Computed values

Q: What does HSE06 give for Pb2SeTe (P4/nmm) (+2.4% biaxial strain in the (001) plane, other dimensions held) (remark: doubtful)?
A: The E_strain is 13.46 meV per atom.